First-principles data

tetragonal SrCa4O5 (space group I4/m)
functional: SCAN
net spin moment: 0.00 μB per atom

tetragonal CaY2O4(211) surface (space group I-42d)
functional: r2SCAN meta-GGA
specific surface energy: 1.31 J/m^2

tetragonal SmAlSF4 (space group P-42m)
functional: r²SCAN+rVV10
remark: 4f levels left out
calculated energy band gap: 1.37 eV

orthorhombic Cu5AlO4 (space group Pnna)
functional: r2SCAN meta-GGA
cell volume per atom: 11.6 Å³/atom

MgBeSe2 (space group Pna21)
functional: r²SCAN+rVV10
formation energy from the elements: -1.16 eV per atom

orthorhombic CsAsO3 (space group Pbcm)
functional: HSE06 hybrid DFT
calculated minimum direct band gap: 5.16 eV

rhombohedral MnPdF4 (space group R-3)
functional: r²SCAN+U+rVV10
cell volume per atom: 12.2 Å³/atom

orthorhombic Zr3O(041) surface (space group Cmc21)
functional: DFT (PBEsol)
specific surface energy: 1.86 J/m^2

Cs4Sb2IBrCl10 (space group P4/mmm)
functional: HSEsol
calculated band gap including spin-orbit coupling: 0.76 eV
calculated density: 3.70 g/cm³
ΔE vs. competing phases: 11 meV per atom

tetragonal ZrVTe4 (space group I4/mmm)
functional: r²SCAN+rVV10
calculated density: 6.81 g/cm³
ΔE vs. competing phases: 303 meV per atom
E_coh: 3.99 eV per atom
N(EF): 0.43 per eV per atom

ScTi2Mn (space group C2/m)
functional: r2SCAN meta-GGA
maximum atomic magnetic moment μ_max: 3.02 μB
saturation magnetization: 0.00 T
magnitude of the spin polarisation P at the Fermi energy: 0.00 %
E(lowest non-FM order) − E(FM): -5 meV per magnetic atom

orthorhombic Sc5Ge2 (space group Ibam)
functional: r2SCAN meta-GGA
remark: the magnetic order is undecided
net spin moment: 0.00 μB per atom

monoclinic Y2Zn2Se5 (space group Cm)
functional: r²SCAN+rVV10
formation energy from the elements: -1.57 eV per atom

BaAlSn3 (space group P2/m)
functional: r2SCAN meta-GGA
cell volume per atom: 31.2 Å³/atom

rhombohedral AlWN3 (space group R-3)
functional: HSE06 hybrid DFT
calculated minimum direct band gap: 2.73 eV

trigonal Li2NbN2F (space group P-3m1)
functional: r2SCAN meta-GGA
bulk modulus: 120 GPa

triclinic Ca2Mg3CdNiS7 (space group P1)
functional: r2SCAN meta-GGA
bulk modulus: 74 GPa

rhombohedral Ni2Sb2Te5 (space group R-3m)
functional: r²SCAN+rVV10
calculated density: 7.17 g/cm³
ΔE vs. competing phases: 69 meV per atom
E_coh: 3.25 eV per atom
N(EF): 0.30 per eV per atom

tetragonal RbAgMoS4 (space group I-4)
functional: r²SCAN+rVV10
cell volume per atom: 26.1 Å³/atom

tetragonal SrCuIn5 (space group P4bm)
functional: r2SCAN meta-GGA
calculated density: 6.80 g/cm³
ΔE vs. competing phases: 14 meV per atom
E_coh: 2.82 eV per atom
N(EF): 0.26 per eV per atom

tetragonal Zr2Bi (space group I4/mmm)
functional: r2SCAN meta-GGA
calculated density: 9.08 g/cm³
E_coh: 4.97 eV per atom
N(EF): 0.644 per eV per atom

tetragonal MnPd2F6 (space group P42/mnm)
functional: r²SCAN+U
net spin moment: 0.00 μB per atom

monoclinic SrMnGa2O6 (space group C2/c)
functional: r²SCAN+U
remark: the magnetic order is undecided
maximum atomic magnetic moment μ_max: 2.65 μB
saturation magnetization: 0.00 T
E(lowest non-FM order) − E(FM): 0.0 meV per magnetic atom

Sr2Mn2P2NH (space group Cmcm)
functional: r2SCAN meta-GGA
modulus of rigidity (G): 24 GPa
E-modulus: 63 GPa